Computed values

Calculations on rhombohedral BaRhZn₂ (space group R3m, No. 160) with GGA-PBEsol yield a heat of formation of -0.30 eV/atom.